{"compound": "short-circuited stack of SrO-ended SrRuO3(001) bottom electrode, tetragonal P4mm BaTiO3 (001) film and SrO-ended SrMoO3(001) top electrode", "system": "17 cation planes thick, ending in TiO2, cubic perovskite SrRuO3 and cubic perovskite SrMoO3 strained to fit the film, abrupt single-domain model, polarized away from the top interface, reached by spontaneous reversal from the opposite polarity, planes counted from the interface that the polarization points away from", "method": "r2SCAN+rVV10", "remark": "not checked against measurements", "local density of states at the Fermi energy in cation plane 13 [per eV per cation]": 0.00031, "local density of states at the Fermi energy in cation plane 14 [per eV per cation]": 3e-05, "local density of states at the Fermi energy in cation plane 15 [per eV per cation]": 0.0043, "local density of states at the Fermi energy in cation plane 16 [per eV per cation]": 0.0013, "local density of states at the Fermi energy in cation plane 17 [per eV per cation]": 0.076}